Simulation summary

At the PBEsol level, InGeScTe3 [C2] shows a calculated VBM–CBM gap of 0.00 eV.
According to HSE06, As3GaIn5Sb3 [No. 156] has a calculated VBM–CBM gap of 0.00 eV.
According to HSE06, Al3Ni2Ti [No. 164] (on the lattice of CoNi2Al3) has a calculated VBM–CBM gap of 0.00 eV.
According to optPBE-vdW, CaYSeS [R3m] has a calculated VBM–CBM gap of 0.00 eV.
At the HISS level, Be2Hg2STe3 [No. 25] shows a calculated VBM–CBM gap of 1.33 eV.
At the HSE06+D3(BJ) level, As2F2O6Ti [No. 147] shows a calculated VBM–CBM gap of 5.16 eV.
In experiments on unstrained P2SnZn (I-42d), the band gap is 1.66 eV (298 K, direct). According to PBEsol, chalcopyrite P2SnZn (-3% uniaxial strain along [110]) has a calculated VBM–CBM gap of 0.65 eV.
At the HISS level, CuPtTiW [No. 47] shows a calculated VBM–CBM gap of 0.00 eV.